Calculated properties

crystal & space group & system & method & electron affinity (EA) [eV] \\
\hline
AlLu$_{3}$O$_{6}$ & R-3 & (11-20) surface, outermost layer a half-occupied layer of O, subsurface Lu, from the bulk band edges & DFT-r2SCAN & 0.59 \\
Rh$_{2}$SrO$_{6}$ & P-31m & (0001) surface, outermost layer a half-occupied layer of Sr, subsurface 3 O, from the bulk band edges & DFT-HSE06 & 3.16 \\
Ga$_{4}$CaO$_{7}$ & C2/c & (111) surface, outermost layer Ca, subsurface Ga, from the bulk band edges & DFT-r2SCAN & 3.67 \\
Fe$_{7}$Ca$_{2}$O$_{11}$ & C2/m & (001) surface, outermost layer CaO, subsurface O and Fe, from the bulk band edges & DFT-HSE06 & 1.93 \\